{"compound": "Na2TaNbO6", "space_group": "R-3", "method": "r2SCAN+rVV10", "computed VBM–CBM gap [eV]": 2.9}